Computed values

Crystal  Symmetry  System  Functional  Mean distance to the nearest neighbour [Å]  Distance between the film's outermost nuclei [Å]  Shortest distance between two atoms [Å]
B2 RhAl  #221  (110) face, 8.5 Å thick layer  GGA-PBE  2.554  6.471  2.514